(112̄0)-cut slab of B4 (wurtzite, P63mc) ZnO with 10 cationic layers and vacuum on both sides, adsorbate density 2 H₂O/29 Å² on each face
functional: r2SCAN+rVV10
remark: not checked against measurements
surface excess stress parallel to the cell edge of length 5.20 Å (positive values indicate tension): 0.94 N/m
in-plane surface stress normal to the 5.20 Å lattice vector (positive = tensile): 3.43 N/m
unsigned shear surface stress along the cell's 5.20 Å side: 0.00 N/m